Computed values

La2Pd4CuGe3 (space group P-4m2)
functional: r2SCAN
σ_abs/V for a small spherical nanoparticle in water at λ = 400–700 nm: 23 μm²/μm³
σ_abs/V for a small spherical nanoparticle in water at λ = 700–1350 nm: 7.5 μm²/μm³

Ru2Sn3 (space group Pcca)
functional: r2SCAN
σ_abs/V for a small spherical nanoparticle in water at λ = 400–700 nm: 9.0 μm²/μm³
σ_abs/V for a small spherical nanoparticle in water at λ = 700–1350 nm: 2.2 μm²/μm³

Ti₆Al₂N (space group I4/mmm)
functional: r2SCAN
σ_abs/V for a small spherical nanoparticle in water at λ = 400–700 nm: 14 μm²/μm³
σ_abs/V for a small spherical nanoparticle in water at λ = 700–1350 nm: 5.8 μm²/μm³

Ag6AuZn2 (space group C2/m)
functional: r2SCAN
σ_abs/V for a small spherical nanoparticle in water at λ = 400–700 nm: 30 μm²/μm³
σ_abs/V for a small spherical nanoparticle in water at λ = 700–1350 nm: 1.2 μm²/μm³

Mg₃Al (space group Pm3̄m)
functional: r2SCAN
σ_abs/V for a small spherical nanoparticle in water at λ = 400–700 nm: 6.1 μm²/μm³
σ_abs/V for a small spherical nanoparticle in water at λ = 700–1350 nm: 1.4 μm²/μm³

MoNi2Rh (space group Pmmn)
functional: r2SCAN
σ_abs/V for a small spherical nanoparticle in water at λ = 400–700 nm: 6.6 μm²/μm³
σ_abs/V for a small spherical nanoparticle in water at λ = 700–1350 nm: 2.4 μm²/μm³

La₂Ge₂Bi (space group P4/mbm)
functional: r2SCAN+rVV10
σ_abs/V for a small spherical nanoparticle in water at λ = 400–700 nm: 14 μm²/μm³
σ_abs/V for a small spherical nanoparticle in water at λ = 700–1350 nm: 5.7 μm²/μm³

Th₄PdPt₃ (space group Pmm2)
functional: r2SCAN
σ_abs/V for a small spherical nanoparticle in water at λ = 400–700 nm: 20 μm²/μm³
σ_abs/V for a small spherical nanoparticle in water at λ = 700–1350 nm: 5.7 μm²/μm³

HfRu₄Ga₃ (space group Pmmm)
functional: r2SCAN
σ_abs/V for a small spherical nanoparticle in water at λ = 400–700 nm: 11 μm²/μm³
σ_abs/V for a small spherical nanoparticle in water at λ = 700–1350 nm: 9.5 μm²/μm³

Ca4RhCu (space group C2/c)
functional: r2SCAN
σ_abs/V for a small spherical nanoparticle in water at λ = 400–700 nm: 37 μm²/μm³
σ_abs/V for a small spherical nanoparticle in water at λ = 700–1350 nm: 6.4 μm²/μm³

ZrIr₅P (space group P4/mmm)
functional: r2SCAN
σ_abs/V for a small spherical nanoparticle in water at λ = 400–700 nm: 9.9 μm²/μm³
σ_abs/V for a small spherical nanoparticle in water at λ = 700–1350 nm: 4.9 μm²/μm³

Rh5AuZn6 (space group Immm)
functional: r2SCAN
σ_abs/V for a small spherical nanoparticle in water at λ = 400–700 nm: 19 μm²/μm³
σ_abs/V for a small spherical nanoparticle in water at λ = 700–1350 nm: 6.9 μm²/μm³